Computed values

r2SCAN predicts that PbBO3 (#148) has a theoretical band gap of 1.8 eV. r²SCANh predicts that HfMgGd2O6 (#14) has a total magnetic moment per atom of 0.0 μB per atom. r2SCAN predicts that B7AsP6 (C2) has a total magnetic moment per atom of 0.0 μB per atom. r²SCAN+rVV10 predicts that AuCu3Cs4Si4S12 (#5) has a bulk elastic modulus of 14 GPa.